triclinic AgCuSb₂Se₄ [P-1]
functional: r2SCAN
average volume per atom: 26.0 A^3/atom

Ga3BN4 [Cm]
functional: HSE06
average volume per atom: 9.9 A^3/atom

orthorhombic LuNi₂CuZn₂ [Cmmm]
functional: r2SCAN
formation energy from the elements: -0.35 eV per atom

K3Na2AlGe2S8 [P1]
functional: r2SCAN
formation energy from the elements: -1.15 eV per atom